CoAl5 (space group P2/m), +2% biaxial strain in the (001) plane by PET-OMat-S (machine-learned potential) => elastic strain energy 4.215 meV atom⁻¹, mean in-plane stress (negative in compression) 2.171 GPa